DFT results

LaNaGe (Pnma, no. 62) / HSE06 / calculated band-gap energy: 0.0 eV
Os₂GdSi₂ (I4/mmm, no. 139) / r2SCAN / maximum local magnetic moment: 7.09 μ_B / saturation magnetisation μ_0M_s: 1.00 T / magnitude of the spin polarisation P at the Fermi energy: 14 % / energetic preference for ferromagnetism over the lowest-lying alternative ordering: 6 meV per magnetic atom
Os₂ReNb (Cmcm, no. 63), (010) surface plane / r2SCAN / work function: 5.0 eV
AgSrSb (P6̄m2, no. 187) / HSE06 / calculated band-gap energy: 0.0 eV
Co2Fe2As3S5 (P1) / r2SCAN / calculated band-gap energy: 0.4 eV
NaF (Pm3̄m, no. 221) / r2SCAN+rVV10 / net spin moment: 0.0 Bohr magnetons per atom
PtPd₂FeMn (I4₁/amd, no. 141) / r2SCAN / calculated band-gap energy: 0.0 eV
BiLu₄O₄Br (Imma, no. 74) / r2SCAN / formation energy: -3.1 eV/atom